Within HSE, a defect pair of a S-on-C substitution and a vanadium-on-Si substitution in 4H-silicon carbide [P63mc] (4H structure, defect charge +2, electron spin 1/2, C and Si lattice sites both quasicubic, nearly Cs-symmetric) is found to have a sum of C atomic spin populations of -0.03 electrons, a sum of S atomic spin populations of 0.00 electrons, a sum of Si atomic spin populations of 0.04 electrons and a sum of V atomic spin populations of 0.98 electrons.